mBJ predicts that Mg2HgO3 (space group P-3m1) has a reciprocal of the direction-averaged inverse hole effective mass of 1.237 m0.
mBJ gives Cd2ZnTe3 (space group Cm) (uniaxially strained by +0.5% along [001]) a reciprocal of the direction-averaged inverse hole effective mass of 0.321 m0.
DFT-PBE gives MgCdGa4O8 (space group F-43m) (remark: doubtful) a reciprocal of the direction-averaged inverse hole effective mass of 3.552 m0.
DFT-r2SCAN gives YSc3InN5 (space group Cm) (+3.6% strain along [010], no Poisson relaxation) a reciprocal of the direction-averaged inverse hole effective mass of 0.584 m0.
DFT (LDA) predicts that Pb2Nb2O7 (space group Fd-3m) has a reciprocal of the direction-averaged inverse hole effective mass of 1.788 m0.
DFT-PBE predicts that SnPbZr2O6 (space group Pmm2) (uniaxially strained by +0.75% along [010]) has a reciprocal of the direction-averaged inverse hole effective mass of 0.600 m0, an energy difference ΔE with respect to the unstrained lattice of 0.338 meV atom⁻¹ and a uniaxial stress (tension positive) of 1.043 GPa.
DFT-PBEsol gives AgAsF4 (space group Cmmm) (remark: doubtful) a reciprocal of the direction-averaged inverse hole effective mass of 0.999 m0.
DFT (LDA) predicts that KLaHf2O6 (space group I-42m) has a reciprocal of the direction-averaged inverse hole effective mass of 1.250 m0.
WC predicts that cubic hafnium dioxide (space group Fm-3m) (at 3 gigapascals) has a reciprocal of the direction-averaged inverse hole effective mass of 0.719 m0.
DFT-PBEsol predicts that Nb2O5 (space group P2/m) (-3% uniaxial strain along [010], other dimensions held) has a reciprocal of the direction-averaged inverse hole effective mass of 1.741 m0, an energy difference ΔE with respect to the unstrained lattice of 19.61 meV atom⁻¹ and a uniaxial stress (tension positive) of -14.38 GPa.
DFT-PBE predicts that a nanosheet of Ga6Se5S (remark: doubtful) has a reciprocal of the direction-averaged inverse hole effective mass of 2.867 m0.
DFT-r2SCAN gives GeSi5 (space group Pmma) a reciprocal of the direction-averaged inverse hole effective mass of 0.202 m0.